According to r2SCAN, orthorhombic Zn₅S₂Se₃ in Imm2 has a first-shell S bond distance (max.) of 2.357 Å. According to HSE06+D3, triclinic sulfur dioxide in P1 (at 2 GPa) has a first-shell S bond distance (max.) of 1.429 Å.